First-principles data

1. clean Cu(111) vs. SiOCH modelled as methylated a-SiO2 with 2.8 Si-CH3/nm² and 1.4 OH/nm², initial uptake of bis(ethylcyclopentadienyl)ruthenium after the inhibitor 1-octanethiol (100 Pa; a full layer wherever it stays), precursor at 10 Pa: transition-state theory on r2SCAN+rVV10 (no better than guessing on published processes) (remark: this method missed its lab check on sticking probabilities; first steps on ideal surfaces, not a film's selectivity; one patch of a glass that a learned potential made; the limits are for a further step that takes 1 s or no time; the slab may have a lower form; this approach missed its lab check on selectivity; uptake on Cu(111) is rough; uptake on SiOCH may be too high) lower bound on log10 of the ratio of uptake rates, Cu(111) to SiOCH, at 150 °C -92.0, lower bound on log10 of the ratio of uptake rates, Cu(111) to SiOCH, at 250 °C -71.9, upper limit of the log10 uptake-rate ratio Cu(111)/SiOCH at 150 °C -79.9, upper limit of the log10 uptake-rate ratio Cu(111)/SiOCH at 250 °C -65.3